DFT results

iron(II) aluminate spinel (-1% uniaxial strain along [110]) was studied in PBE (remark: doubtful: the average over energy may be far from the value at the Fermi level itself, and can even change the other way), where its D(E) averaged from about 0.4 eV below to about 0.4 eV above EF equals 0.394 states/eV per atom.

Si₄GeC₂Sn in Pm (Pm order with 57% unlike pairs) was studied in r²SCAN, where its D(E) averaged from about 0.4 eV below to about 0.4 eV above EF equals 0.137 states/eV per atom.

TiRuNi₂Si₈ in Cmmm (at 12 GPa) was studied in PBE, where its D(E) averaged from about 0.4 eV below to about 0.4 eV above EF equals 0.291 states/eV per atom.

Zr₂Ni₂ZnGe in Amm2 (-1% uniaxial strain along [010]) was studied in PBEsol, where its D(E) averaged from about 0.4 eV below to about 0.4 eV above EF equals 1.021 states/eV per atom and its largest on-site spin moment equals 0.000 Bohr magnetons.

Within PBEsol, Mo₅B₆ in Cmmm is found to have a D(E) averaged from about 0.4 eV below to about 0.4 eV above EF of 0.398 states/eV per atom.

Within r²SCAN, Au2CuSn3 in Cm (-3% biaxial strain in the (010) plane, other dimensions held) (remark: doubtful) is found to have a D(E) averaged from about 0.4 eV below to about 0.4 eV above EF of 0.330 states/eV per atom and a strain energy per atom of 26.82 meV atom⁻¹.

Within LDA, PdAu5Al6 in C2/m is found to have a D(E) averaged from about 0.4 eV below to about 0.4 eV above EF of 0.253 states/eV per atom.

SnSi5C4Ge2 in P3m1 (-1% uniaxial strain along [1-100]) was studied in GFN1-xTB (tight binding), where its D(E) averaged from about 0.4 eV below to about 0.4 eV above EF equals 0.158 states/eV per atom.

Within PBEsol, Au₂PdInSn₄ in Pmn2₁ (at 0.5 GPa) is found to have a D(E) averaged from about 0.4 eV below to about 0.4 eV above EF of 0.391 states/eV per atom.

Within WC, MnCo₂NiAl₄ in Pmmm (Pmmm order) is found to have a D(E) averaged from about 0.4 eV below to about 0.4 eV above EF of 0.520 states/eV per atom, a spin polarization near EF of -25.97 % and a largest on-site spin moment of 1.296 Bohr magnetons.

Within LDA, NbWS₂Se₂ in Pm is found to have a D(E) averaged from about 0.4 eV below to about 0.4 eV above EF of 0.385 states/eV per atom.

Within rev-vdW-DF2, TiTa2Nb3N6 in P3m1 (-0.8% biaxial strain in the (0001) plane) is found to have a D(E) averaged from about 0.4 eV below to about 0.4 eV above EF of 0.298 states/eV per atom.

Pb₅Ge₁₁ in P3m1 (+1% biaxial strain in the (0001) plane) was studied in PBEsol (remark: doubtful: the k-mesh, or the interpolation on it, may be too coarse), where its D(E) averaged from about 0.4 eV below to about 0.4 eV above EF equals 0.222 states/eV per atom.

Li₂CaSi in Fm3̄m was studied in TPSS (remark: doubtful), where its D(E) averaged from about 0.4 eV below to about 0.4 eV above EF equals 0.059 states/eV per atom.

TiNb₃O₈ in Immm (at 4 GPa) was studied in revPBE, where its D(E) averaged from about 0.4 eV below to about 0.4 eV above EF equals 0.538 states/eV per atom.

Within r²SCAN, NaLiSn₄O₆ in P3̄m1 is found to have a D(E) averaged from about 0.4 eV below to about 0.4 eV above EF of 0.232 states/eV per atom.

ordered Ta₀.₅Nb₀.₅N in P2/m (at 3 GPa) was studied in PBE, where its D(E) averaged from about 0.4 eV below to about 0.4 eV above EF equals 0.415 states/eV per atom.

CoNi₇Al₈ in Pmmm (+1% biaxial strain in the (001) plane) was studied in PBE, where its D(E) averaged from about 0.4 eV below to about 0.4 eV above EF equals 0.473 states/eV per atom, its spin polarization near EF equals -3.31 %, its largest on-site spin moment equals 0.536 Bohr magnetons, its strain energy per atom equals 1.250 meV atom⁻¹ and its average in-plane normal stress (+ tensile, − compressive) equals 1.855 GPa.

Within PBE, Ti₂TaNbO₈ in Pm (+1.6% biaxial strain in the (100) plane) (remark: doubtful) is found to have a D(E) averaged from about 0.4 eV below to about 0.4 eV above EF of 0.494 states/eV per atom.

Within BLYP, MgNiFe4O8 in R3m is found to have a D(E) averaged from about 0.4 eV below to about 0.4 eV above EF of 0.847 states/eV per atom, a spin polarization near EF of -4.00 % and a largest on-site spin moment of 3.826 Bohr magnetons.

Within PBE, Lu2ScZn9 in P-3m1 is found to have a D(E) averaged from about 0.4 eV below to about 0.4 eV above EF of 0.675 states/eV per atom.

LuCu₄Al₈ in I4/mmm was studied in r²SCAN, where its D(E) averaged from about 0.4 eV below to about 0.4 eV above EF equals 0.239 states/eV per atom.

ZrCo6Si6 in P6/mmm was studied in r²SCAN, where its D(E) averaged from about 0.4 eV below to about 0.4 eV above EF equals 0.535 states/eV per atom.

Within PBE, MnCoGa₂ in I4/mmm (-2.25% uniaxial strain along [001]) is found to have a D(E) averaged from about 0.4 eV below to about 0.4 eV above EF of 0.692 states/eV per atom and a largest on-site spin moment of 2.615 Bohr magnetons.